DFT results

compound; space group; theory; result
O29Ta12; C2/m; r2SCAN meta-GGA; "mean Bader charge on tantalum atoms 2.96 e; mean Bader charge on oxygen atoms -1.22 e"
Ge2RhTi2; C2/m; r2SCAN meta-GGA; "mean Bader charge on titanium atoms 1.35 e; mean Bader charge on rhodium atoms -1.04 e; mean Bader charge on germanium atoms -0.84 e"